First-principles data

At the DFT (PBE) level, a neutral H interstitial in WN (P3m1) (36-atom cell, N-rich) (remark: doubtful: it includes the strain energy of another functional's geometry) shows a formation enthalpy of 0.01 eV. According to PET-OMat-S (machine-learned potential), a neutral Ge-on-Hf antisite defect (Ge_Hf) (site 2 of 2) in Hf₂GeSiO₈ (I4̄) (24-atom cell, from the pure elements) has a formation enthalpy of 7.75 eV. According to DFT (PBEsol), a neutral Al vacancy in Re2AlB2 (Cmmm) (25-atom cell, from the pure elements) has a formation enthalpy of 1.48 eV. At the PET-OMat-S (machine-learned potential) level, a neutral H interstitial in InAl2Sb3 (I-4m2) (30-atom cell, from the pure elements) shows a formation enthalpy of 1.02 eV. At the LAK level, a neutral Mo-on-S antisite defect (Mo_S) (next to 3 Mo) in TaMoS₄ (P6̄m2) (24-atom cell, from the pure elements) (remark: doubtful: it includes the strain energy of another functional's geometry) shows a formation enthalpy of 3.88 eV. At the DFT (PBEsol) level, a neutral Cu interstitial in Ag10SbPS8 (Cm) (40-atom cell, from the pure elements) shows a formation enthalpy of 0.82 eV. At the PET-MAD-S 1.6 (machine-learned potential) level, a neutral P-on-W antisite defect (P_W) in WP (P6̄m2) (36-atom cell, P-rich) shows a formation enthalpy of 2.07 eV. At the DFT (PBEsol) level, a neutral La-on-Al antisite defect (La_Al) in rhombohedral perovskite LaAlO₃ (40-atom cell, from the pure elements) (remark: doubtful) shows a formation enthalpy of 5.36 eV. At the DFT (PBEsol) level, a neutral Cu-on-Fe antisite defect (Cu_Fe) in CuFeSe₂ (P4̄2m) (32-atom cell, from the pure elements) shows a formation enthalpy of 0.53 eV. At the PBE+D3(BJ) level, a neutral missing Se atom (v_Se) (site 2 of 2) in ordered NbS₁.₅Se₀.₅ (P3m1) (36-atom cell, from the pure elements) shows a formation enthalpy of 2.29 eV. According to SevenNet-l3i5 (machine-learned potential), a neutral missing Nb atom (v_Nb) (next to 2 As and 4 P) in ordered NbAs₀.₅P₀.₅ (Imm2) (under -0.75% of biaxial strain in the (001) plane ({001} on the underlying tetragonal axes), 36-atom cell, from the pure elements) has a formation enthalpy of 2.44 eV. According to DFT (LDA), a neutral O interstitial in AlN (I4/mmm) (under -2% of biaxial strain in the (001) plane, 32-atom cell, N-rich) (remark: doubtful: it includes the strain energy of another functional's geometry) has a formation enthalpy of 1.78 eV. According to SevenNet-0 (machine-learned potential), a neutral missing Ga atom (v_Ga) (next to 2 S and 2 Te) in Ga₂Te₂S (Cc) (40-atom cell, from the pure elements) has a formation enthalpy of 1.29 eV. According to RPBE+D3, a neutral Se-on-S antisite defect (Se_S) in ordered CdSe₀.₇₅S₀.₂₅ (Pm3̄m) (32-atom cell, from the pure elements) (remark: doubtful: it includes the strain energy of another functional's geometry) has a formation enthalpy of 0.08 eV. At the MACE-MPA-0 (machine-learned potential) level, a neutral He interstitial (Heᵢ) in Na₂CdSiO₄ (C222₁) (32-atom cell, from the pure elements) shows a formation enthalpy of 0.26 eV. According to SevenNet-l3i5 (machine-learned potential), a neutral H interstitial in CsCl-type LiHg (Pm-3m) (32-atom cell, Hg-rich) has a formation enthalpy of 0.32 eV. According to DFT (LDA), a neutral Al vacancy in Ga3AlP4 (Pmm2) (32-atom cell, from the pure elements) (remark: doubtful: it includes the strain energy of another functional's geometry) has a formation enthalpy of 4.97 eV. According to DFT (PBE), a neutral Si self-interstitial (Siᵢ) in c-Si (32-atom cell, from the pure elements) has a formation enthalpy of 3.75 eV. At the PET-OMAD-S (machine-learned potential) level, a neutral Se-on-Mo antisite defect (Se_Mo) in WMoS₂Se₂ (P3m1) (under -1.5% of biaxial strain in the (0001) plane, 24-atom cell, from the pure elements) (remark: doubtful: it includes the strain energy of another functional's geometry) shows a formation enthalpy of 5.88 eV. According to DFT (LDA), a neutral Te-on-Se antisite defect (Te_Se) in ordered AlTe₀.₅Se₀.₅ (R3m) (28-atom cell, from the pure elements) (remark: doubtful: it includes the strain energy of another functional's geometry) has a formation enthalpy of 0.64 eV. At the DFT (PBE) level, a neutral missing Si atom (v_Si) (site 3 of 3) in ordered Si₁.₅Ge₁.₅N₄ (Pm) (28-atom cell, from the pure elements) shows a formation enthalpy of 11.10 eV. According to optB88-vdW, a neutral missing Zr atom (v_Zr) in ordered Hf₀.₅Zr₀.₅ (P6̄m2) (36-atom cell, Hf-rich) (remark: doubtful: it includes the strain energy of another functional's geometry) has a formation enthalpy of 2.05 eV. According to DFT (PBE), a neutral missing Sc atom (v_Sc) (site 1 of 2) in Sc₄InGaN₆ (C2/m) (24-atom cell, from the pure elements) has a formation enthalpy of 8.59 eV. At the SevenNet-l3i5 (machine-learned potential) level, a neutral missing F atom (v_F) (site 1 of 3) in α-CaAlF₅ (C2/c) (28-atom cell, from the pure elements) shows a formation enthalpy of 6.03 eV.